DFT results

## CeO2 (Fm-3m), cleavage on the (311) plane, fluorite-type structure, cut between atomic planes 0.82 Å apart, with O outermost on both sides
r2SCAN+rVV10 on r2SCAN geometries results
remark: not checked against measurements
rigid work of separation (both faces together, unrelaxed): 6.06 J/m²
peak traction (in rigid separation, estimated at r2SCAN's peak opening): 33.2 GPa

## SrO (Fm-3m), decohesion between adjacent (210) planes, cleavage across an interplanar gap of 1.15 Å, exposing Sr and O atoms on each side
r2SCAN meta-GGA results
remark: not checked against measurements
rigid work of separation (both faces together, unrelaxed): 2.39 J/m²
peak traction (in rigid separation): 13.6 GPa
opening at the peak traction: 0.6 Å
rigid work of separation per broken bond: 0.74 eV

## Al2MgO4 (Fd-3m), decohesion between adjacent (100) planes, spinel structure, O/Mg-terminated cut between atomic layers 0.90 Å apart
r2SCAN+rVV10 on r2SCAN geometries results
remark: not checked against measurements; may depend on the slab's thickness
rigid work of separation (both faces together, unrelaxed): 6.10 J/m²

## ZrAl3 (I4/mmm), cleavage on the (110) plane, D023 structure, a cut that shares one atomic plane's atoms between the two sides, with Al outermost on both sides
RPBE on rescaled r2SCAN geometries results
remark: not checked against measurements; this cut was chosen for its relaxed work, and a flat one may break fewer bonds
rigid work of separation (both faces together, unrelaxed): 3.30 J/m²
peak traction (in rigid separation, estimated at r2SCAN's peak opening): 21.3 GPa

## ZrSi2 (Cmcm), decohesion between adjacent (100) planes, C49-type (c < a < b setting), cleavage splitting one atomic layer between both surfaces, terminations of 1 Zr + 1 Si and 1 Zr + 3 Si per surface cell
PBEsol on rescaled r2SCAN geometries results
remark: not checked against measurements; may be of another magnetic state; this cut was chosen for its relaxed work, and a flat one may break fewer bonds
rigid work of separation (both faces together, unrelaxed): 4.59 J/m²
peak traction (in rigid separation, estimated at r2SCAN's peak opening): 27.3 GPa